r2SCAN+rVV10 predicts that HfCl4 adsorbed on pristine W(110) (1.13 nm² periodic slab model) has a minimum Hf(molecule)–W(surface) distance of 2.76 Å, a minimum Cl(molecule)–W(surface) distance of 2.51 Å, a max. Δd/d$_{0}$ of the molecule's Hf-Cl bonds on adsorption of 10 % and a net Bader charge of the adsorbed molecule of -0.65 e.